Calculated properties

When the (211) face of cubic Co2GaSn (space group Fm-3m, No. 225) is calculated with DFT (r2SCAN), the work function is 4.60 eV.
We ran DFT (r2SCAN) on the (0001) surface of Mn3Fe2Si3 (space group P63/mcm) and found that its adsorption energy of O by r2SCAN is -0.802 eV.
When ScNiB4 (space group Pbam) is calculated with DFT (r2SCAN), the density is 4.66 g/cm³, the energy above competing phases is -29 meV/atom, the cohesive energy is 6.18 eV/atom and the states at Fermi level is 0.30 per eV per atom.
We ran DFT (r2SCAN) on monoclinic NaNb2O4(AsO4) (space group P2_1/c, No. 14) and found that its energy of formation is -2.40 eV per atom.
We ran r²SCANh on Ge8Si15CS48 (space group P1) and found that its volume is 22.4 Å³ per atom.
We ran DFT (r2SCAN) on Mo11OsSi24 (space group P1) and found that its energy of formation is -0.39 eV per atom.
We ran the study of doping limits (r²SCAN+rVV10, against HSE06's band edges) on monoclinic GeSiSe3 (space group P2_1/c, No. 14) and found that its p-type doping limit above the valence-band top is 0.33 eV and its n-type doping limit below the conduction-band bottom is 0.94 eV.
When monoclinic Fe2O(PO4) (space group C2/c, No. 15) is calculated with r²SCAN+U, the net moment is 0.00 μB per atom.